First-principles data

V5Al4 in I4/mmm, #139, (110) surface plane, 6.1 Å thick film | HSE06 | work function 4.6 eV